r2SCAN+rVV10 predicts that Mg_Al–O_N pair at the 180° (11-20) domain wall in wurtzite AlN (armchair inversion domain wall, net defect charge 0, positions (0.333, 0.667, 0) and (0.333, 0.667, -0.5) in the non-polar parent unit cell, 107 Å² of wall per defect pair) (remark: not checked against measurements) has a binding energy to the wall (positive if they attract) of 0.072 eV and a size of its energy difference between the two domains of 0.515 eV.
PBEsol on r2SCAN+rVV10 geometries gives a vacancy of oxygen at the 180-degree domain wall on (010) in polar orthorhombic (Pca21) Hf<sub>0.5</sub>Zr<sub>0.5</sub>O<sub>2</sub> (with the tetragonal pattern reversed and the polar layers in register, which is locally Pbca, cations ordered in planes that alternate along c, charge 0, defect at (0.25, 0.75, 0.25) of the non-polar parent's cell, 3-fold O site, one defect per 53 Å² of wall) (remark: not checked against measurements) a binding energy to the wall (positive if they attract) of 0.017 eV and a size of its energy difference between the two domains of 0.000 eV.
PBEsol on r2SCAN+rVV10 geometries predicts that wurtzite AlN with Si replacing Al at the 180° domain wall on (21-30) (IDB* structure, kink-kink separation 2.5 cells, kink-mediated wall motion using the existing kinks, defect charge state q = +1, areal density 1/(123 Å²) on the wall) (remark: not checked against measurements; uncorrected for its images' field, which can attract the wall) has a binding energy to the wall (positive if they attract) of 0.095 eV and a size of its energy difference between the two domains of 0.000 eV.
r2SCAN on r2SCAN+rVV10 geometries predicts that the B_Al–Sc_Al defect pair at the (11-20) 180° domain wall in wurtzite AlN (armchair inversion domain wall, net defect charge 0, positions (0.333, 0.667, 0) and (-0.667, -0.333, 0) in the non-polar parent unit cell, 107 Å² of wall per defect pair) (remark: not checked against measurements) has a binding energy to the wall (positive if they attract) of 0.256 eV and a size of its energy difference between the two domains of 0.000 eV.
PBEsol on r2SCAN+rVV10 geometries gives Al in place of Ti at the 180° domain wall on (100) in tetragonal PbTiO3 (with a and b clamped to SrTiO3, charge -1, defect at (0.5, 0.5, 0.5) of the non-polar parent's cell, one defect per 65 Å² of wall) (remark: not checked against measurements; uncorrected for its images' field, which can attract the wall) a binding energy to the wall (positive if they attract) of 0.121 eV and a size of its energy difference between the two domains of 0.001 eV.
r2SCAN+rVV10 predicts that F in place of O at the 180° domain wall on (010) in polar orthorhombic (Pca21) HfO2 (with the tetragonal pattern reversed and the polar layers in register, which is locally Pbca, charge +1, defect at (0.25, 0.75, 0.25) of the non-polar parent's cell, 3-fold O site, one defect per 53 Å² of wall) (remark: not checked against measurements; uncorrected for its images' field, which can attract the wall) has a binding energy to the wall (positive if they attract) of 0.000 eV and a size of its energy difference between the two domains of 0.000 eV.
r2SCAN on r2SCAN+rVV10 geometries gives N_O at the 180° domain wall on (010) in polar orthorhombic HfO<sub>2</sub> (space group Pca2_1) (unflipped tetragonal distortion, zero polar-layer shift across the wall, q = -1, defect at x = 0.25, y = 0.75, z = 0.25 of the nonpolar parent cell, 3-fold O site, areal density 1/(53 Å²) on the wall) (remark: not checked against measurements; the wall is held partway through a step, so it depends on the defects' spacing; uncorrected for its images' field, which can attract the wall) a binding energy to the wall (positive if they attract) of 0.110 eV.
r2SCAN on r2SCAN+rVV10 geometries gives substitutional N on the O site at the 180° domain wall lying in the (100) plane of tetragonal BaTiO<sub>3</sub> (a and b locked to those of SrTiO<sub>3</sub>, defect with q = -1 at (0.5, 0.5, 0) (non-polar parent cell, fractional), A<sub>wall</sub> = 65 Å² per defect) (remark: not checked against measurements; uncorrected for its images' field, which can attract the wall) a binding energy to the wall (positive if they attract) of 0.008 eV and a size of its energy difference between the two domains of 0.000 eV.
r2SCAN on r2SCAN+rVV10 geometries predicts that the V_Al–O_N complex at the 180° (11-20) domain wall in wurtzite AlN (armchair inversion domain wall, net defect charge -2, positions (0.333, 0.667, 0) and (0.333, 0.667, -0.5) in the non-polar parent unit cell, 107 Å² of wall per defect pair) (remark: not checked against measurements; the defect partly reverses its neighbours; uncorrected for its images' field, which can attract the wall) has a binding energy to the wall (positive if they attract) of 0.249 eV and a size of its energy difference between the two domains of 0.841 eV.
HSE06 on r2SCAN+rVV10 geometries predicts that Sc in place of Hf at the 180° domain wall on (100) in polar orthorhombic (Pca21) HfO2 (with the tetragonal pattern reversed and the polar layers in register, charge -1, defect at (0, 0, 0) of the non-polar parent's cell, one defect per 51 Å² of wall) (remark: not checked against measurements; uncorrected for its images' field, which can attract the wall) has a binding energy to the wall (positive if they attract) of 0.094 eV and a size of its energy difference between the two domains of 0.000 eV.
r2SCAN+rVV10 predicts that wurtzite AlN with Y replacing Al at the 180° domain wall on (10-10) (zigzag inversion domain wall IDB*, defect charge 0, one defect in every 185 Å² of wall plane) (remark: not checked against measurements) has a binding energy to the wall (positive if they attract) of 0.084 eV and a size of its energy difference between the two domains of 0.000 eV.
r2SCAN+rVV10 gives a proton bound to O at the 180° domain wall on (11-20) in R3c LiNbO3 (Y-wall, charge state +1, defect site (0.25, 0.625, 0.875) in rhombohedral coordinates of the non-polar reference structure, 82 Å² wall area per defect) (remark: not checked against measurements; the defect changes its form as the wall passes; uncorrected for its images' field, which can attract the wall) a binding energy to the wall (positive if they attract) of 0.060 eV and a size of its energy difference between the two domains of 0.017 eV.